First-principles data

We ran LAK on r2SCAN geometries on CdS:I (wurtzite, P6₃mc) with I replacing 1.39% of the S atoms (2.8×10²⁰ cm⁻³) (periodically arranged neutral impurities, cell dimensions from r2SCAN+rVV10 for the undoped crystal, no spin-orbit interaction) (remark: the same calculation in HSE06 missed its lab check) and found that its Fermi level above the valence band edge is 2.630 eV, its rise of the absorption edge is 0.717 eV, its optical effective mass of the electrons is 0.318 m_e and its unscreened plasma energy is 1.10 eV.